rev-vdW-DF2 predicts that Ti(CH3CH(CH3)O)2 adsorbed on Si-terminated C49-TiSi2(021) (axes a < c < b) (remark: this method missed its lab check; the surface itself rearranges) has a formation energy (against Ti(s), CH4(g), H2O(g) and H2(g)) of 0.18 eV.